First-principles data

Within LDA, a P_O center in a sheet of H2CdO2 (with 7.14% phosphorus) is found to have a height between the outermost atoms of 5.151 Å, a mean distance from the doped site to its nearest neighbour of 1.431 Å and a change in area per atom of 1.491 %.
A Sb_Ge center in a sheet of GeTe (with 5.56% antimony) was studied in PBE, where its height between the outermost atoms equals 3.109 Å, its mean distance from the doped site to its 3 nearest neighbours equals 3.008 Å and its change in area per atom equals 1.224 %.
Within PBEsol, a Sn_Se^{0} center in a sheet of SnSe2 (in-plane strain ε_xx = ε_yy = +1.5%, 36 atoms per cell) is found to have a height between the outermost atoms of 3.958 Å, a mean outward shift of the defect site's first shell of neighbours of 0.173 Å and a largest shift of a host atom of 0.725 Å.
Within PBE, a Se_Ge^{0} center in a sheet of GeSe2 (calculated in a cell of 36 atoms) is found to have a height between the outermost atoms of 3.327 Å, a mean outward shift of the defect site's first shell of neighbours of 0.166 Å and a largest shift of a host atom of 0.223 Å.
Within PBE, a v_Li^{0} center in a sheet of Li2ReCl6 (calculated in a cell of 36 atoms) is found to have a height between the outermost atoms of 2.741 Å, a mean outward shift of the defect site's first shell of neighbours of 0.051 Å and a largest shift of a host atom of 0.062 Å.
A neutral Ga vacancy in a sheet of InGaSe2 (48-atom cell) was studied in r²SCAN, where its height between the outermost atoms equals 4.059 Å, its mean outward shift of the defect site's first shell of neighbours equals -0.264 Å and its largest shift of a host atom equals 0.986 Å.
Within r²SCAN, a v_Sb^{0} center (site 3 of 3) in a sheet of BiSb3Se4Te2 (calculated in a cell of 20 atoms) is found to have a height between the outermost atoms of 7.436 Å, a mean outward shift of the defect site's first shell of neighbours of 0.051 Å and a largest shift of a host atom of 0.411 Å.
A neutral Si-on-C antisite (site 2 of 3) in a sheet of PbSi3C3Sn (32-atom cell) was studied in PBEsol, where its height between the outermost atoms equals 10.97 Å, its mean outward shift of the defect site's first shell of neighbours equals 0.321 Å and its largest shift of a host atom equals 0.393 Å.
Within PBEsol, a P_Cl^{0} center in a sheet of WPCl (calculated in a cell of 36 atoms) is found to have a height between the outermost atoms of 3.353 Å, a mean outward shift of the defect site's first shell of neighbours of -0.046 Å and a largest shift of a host atom of 0.047 Å.
A v_Pt^{0} center (next to 6 S) in a sheet of ordered PtSe0.25S1.75 (calculated in a cell of 36 atoms) was studied in PBE, where its height between the outermost atoms equals 2.707 Å, its mean outward shift of the defect site's first shell of neighbours equals 0.269 Å and its largest shift of a host atom equals 0.277 Å.
Within PBEsol, a thin film exposing the (010) face of ordered Sr0.5Ca0.5H2 (slab thickness of about 14 Å, indexed in the ordered cell, H atoms nearest the surface replaced with Cl) is found to have a height between the outermost atoms of 14.01 Å and a distance from a replaced site to the nearest atom of the rest of the film of 2.788 Å.
Within PBEsol, a Ga_Se^{0} center in a sheet of GaSe (calculated in a cell of 32 atoms) is found to have a height between the outermost atoms of 3.858 Å, a mean outward shift of the defect site's first shell of neighbours of 0.035 Å and a largest shift of a host atom of 0.830 Å.